| Crystal | System | Functional | Remark | Relative energy ΔE of the reactant complex (free gas + empty glass = 0) [eV] |
|---|---|---|---|---|
| a-SiCN:H (39 at.% H, Si₃₆N₂₂C₂₈H₅₄) | reaction Si-C + HBr → Si-Br + H-C of one molecule with one Si-C bond, at one 1.89 Å bond picked for a low transition state, with the attacked Si bonded to 1 H, 2 N and 1 C, and the leaving C to 1 H and 3 Si at angles of 99°, 112° and 124° to the bond | r2SCAN on r2SCAN+rVV10 geometries | not checked against measurements; the glass is a bond-switching model | -0.22 |
| a-CaMgSi₂O₆ | reaction Mg-O + H2O → Mg-OH + H-O of one molecule with one Mg-O bond, at one 1.91 Å bond picked as typical, with the attacked Mg bonded to 4 O, and the leaving O to 1 Si, 1 Mg and 1 Ca at angles of 98° and 142° to the bond | PBE0-D3(BJ) on r2SCAN+rVV10 geometries | not checked against measurements; a learned potential made the glass; other bonds change too; the search is unsure in glasses with a metal | -0.01 |
| a-TiO₂ | reaction Ti-O + H2 → Ti-H + H-O of one molecule with one Ti-O bond, single 1.87 Å bond picked for low TS energy, attacked Ti 5-fold coordinated by O, leaving O 3-fold coordinated by Ti with its other bonds at 101° and 124° to this one | r2SCAN on r2SCAN+rVV10 geometries | not checked against measurements; a learned potential made the glass; other bonds change too; the search is unsure in glasses with a metal | 0.81 |
| SiBCN glass (H atomic fraction 8%, model stoichiometry Si₂₈B₂₄N₅₄C₈H₁₀) | reaction Si-C + H2 → Si-H + H-C of one molecule with one Si-C bond, scission of a representative 1.96 Å bond, with 3 N and 1 C around the attacked silicon and 1 B and 3 Si around the leaving carbon, whose other bonds lie 80°, 108° and 134° from it | r2SCAN+rVV10 | not checked against measurements; the glass is a bond-switching model; this glass's gap and easiest reactions may be those of defects | 2.57 |